Calculated properties

DFT (r2SCAN) run on a Ge dangling bond (backed by three Ge) with added H near the interface of HfO2 on Ge(001), 0.6 Å into the Ge from interface 2, the lower (001) face of Ge against HfO2 (remark: one site in one model; a lower structure may be missing; not checked against measurements) finished: binding energy (positive if bound) relative to interstitial H 5.3 Å into the Ge (Fermi level at the VBM of Ge) = 1.87 eV, binding energy (positive if bound) relative to interstitial H 5.3 Å into the Ge (Fermi level at mid-gap of Ge) = 1.87 eV, binding energy (positive if bound) relative to interstitial H 5.3 Å into the Ge (Fermi level at the CBM of Ge) = 1.72 eV